First-principles data

formula & symmetry & case & theory & remark & result \\
\hline
IrCr$_7$ & P4/mmm & - & DFT-PBEsol & doubtful & single-crystal elastic constant C13 159.2 GPa; single-crystal elastic constant C33 380.5 GPa; single-crystal elastic constant C44 115.4 GPa; largest local spin magnetic moment μ$_{spin}$ 0.709 μB; VRH Poisson's ratio 0.284; longitudinal sound speed in the polycrystalline material 6.413 km s⁻¹ \\
SnNiIr$_2$ & P4/mmm & - & DFT (LDA) & - & single-crystal elastic constant C13 226.7 GPa; single-crystal elastic constant C33 343.5 GPa; single-crystal elastic constant C44 137.9 GPa; VRH Poisson's ratio 0.316; longitudinal sound speed in the polycrystalline material 5.048 km s⁻¹; polycrystalline transverse sound velocity 2.616 km s⁻¹ \\
Pb4CdS2Se3 & R-3m & - & DFT-HSE06 & - & single-crystal elastic constant C13 42.40 GPa; single-crystal elastic constant C33 83.58 GPa; single-crystal elastic constant C44 28.18 GPa; VRH Poisson's ratio 0.319; longitudinal sound speed in the polycrystalline material 3.381 km s⁻¹; polycrystalline transverse sound velocity 1.743 km s⁻¹ \\
GaAuPdPt & P4mm & - & DFT-PBEsol & - & single-crystal elastic constant C13 177.8 GPa; single-crystal elastic constant C33 230.2 GPa; single-crystal elastic constant C44 68.52 GPa; VRH Poisson's ratio 0.385; longitudinal sound speed in the polycrystalline material 4.072 km s⁻¹; polycrystalline transverse sound velocity 1.761 km s⁻¹ \\
ordered GaTe$_{0.5}$Se$_{0.5}$ & P3m1 & - & BEEF-vdW & - & single-crystal elastic constant C13 3.59 GPa; single-crystal elastic constant C33 10.76 GPa; single-crystal elastic constant C44 4.33 GPa; VRH Poisson's ratio 0.204 \\
2H-LiTaSe2 & P63/mmc & - & DFT-PBEsol & - & single-crystal elastic constant C13 40.96 GPa; single-crystal elastic constant C33 110.5 GPa; single-crystal elastic constant C44 47.64 GPa; VRH Poisson's ratio 0.218; longitudinal sound speed in the polycrystalline material 4.232 km s⁻¹; polycrystalline transverse sound velocity 2.542 km s⁻¹ \\
Cd$_3$Pt & I4/mmm & - & DFT-HSE06 & - & single-crystal elastic constant C13 86.42 GPa; single-crystal elastic constant C33 136.4 GPa; single-crystal elastic constant C44 46.87 GPa; VRH Poisson's ratio 0.365 \\
AlPt$_2$Ti & P4/mmm & - & DFT-HSE06 & - & single-crystal elastic constant C13 176.1 GPa; single-crystal elastic constant C33 301.3 GPa; single-crystal elastic constant C44 114.4 GPa; VRH Poisson's ratio 0.317; longitudinal sound speed in the polycrystalline material 5.005 km s⁻¹; polycrystalline transverse sound velocity 2.590 km s⁻¹ \\
SnNi$_2$Pd & P4/mmm & - & DFT-r2SCAN & - & single-crystal elastic constant C13 142.7 GPa; single-crystal elastic constant C33 237.9 GPa; single-crystal elastic constant C44 99.10 GPa; VRH Poisson's ratio 0.315; longitudinal sound speed in the polycrystalline material 5.215 km s⁻¹; polycrystalline transverse sound velocity 2.712 km s⁻¹ \\
ZnCo$_2$Gd$_3$ & P4/mmm & at the lattice parameters of Lu$_3$Co$_2$Zn & DFT-r2SCAN & - & single-crystal elastic constant C13 80.87 GPa; single-crystal elastic constant C33 150.4 GPa; single-crystal elastic constant C44 47.62 GPa; largest local spin magnetic moment μ$_{spin}$ 6.965 μB; VRH Poisson's ratio 0.308; longitudinal sound speed in the polycrystalline material 4.043 km s⁻¹ \\
RaSnH6 & R-3 & - & DFT-PBEsol & - & single-crystal elastic constant C13 2.44 GPa; single-crystal elastic constant C33 126.5 GPa; single-crystal elastic constant C44 6.37 GPa; VRH Poisson's ratio 0.269; longitudinal sound speed in the polycrystalline material 3.087 km s⁻¹; polycrystalline transverse sound velocity 1.735 km s⁻¹ \\
In$_3$Fe$_2$ & P$\bar{3}$m1 & - & DFT-r2SCAN & - & single-crystal elastic constant C13 32.57 GPa; single-crystal elastic constant C33 165.2 GPa; single-crystal elastic constant C44 34.71 GPa; largest local spin magnetic moment μ$_{spin}$ 2.717 μB; μ$_{orb}$ of the most magnetic element 0.079 μB; VRH Poisson's ratio 0.334 \\
HfLu$_2$SrO$_6$ & R$\bar{3}$ & - & DFT-r2SCAN & - & single-crystal elastic constant C13 61.63 GPa; single-crystal elastic constant C33 192.3 GPa; single-crystal elastic constant C44 56.40 GPa; VRH Poisson's ratio 0.277; longitudinal sound speed in the polycrystalline material 5.196 km s⁻¹; polycrystalline transverse sound velocity 2.886 km s⁻¹ \\
USiS & P4/nmm & - & DFT-PBEsol & - & single-crystal elastic constant C13 37.15 GPa; single-crystal elastic constant C33 180.5 GPa; single-crystal elastic constant C44 75.66 GPa; largest local spin magnetic moment μ$_{spin}$ 1.367 μB; VRH Poisson's ratio 0.210; longitudinal sound speed in the polycrystalline material 4.964 km s⁻¹ \\
InLi$_2$AsI$_6$ & R$\bar{3}$ & - & DFT-PBEsol & - & single-crystal elastic constant C13 7.53 GPa; single-crystal elastic constant C33 16.03 GPa; single-crystal elastic constant C44 8.14 GPa; VRH Poisson's ratio 0.243; longitudinal sound speed in the polycrystalline material 2.316 km s⁻¹; polycrystalline transverse sound velocity 1.350 km s⁻¹ \\
Ni$_5$Rh$_3$ & I$\bar{4}$m2 & - & DFT-PBEsol & - & single-crystal elastic constant C13 192.5 GPa; single-crystal elastic constant C33 349.9 GPa; single-crystal elastic constant C44 147.0 GPa; largest local spin magnetic moment μ$_{spin}$ 0.638 μB; VRH Poisson's ratio 0.303; longitudinal sound speed in the polycrystalline material 6.025 km s⁻¹ \\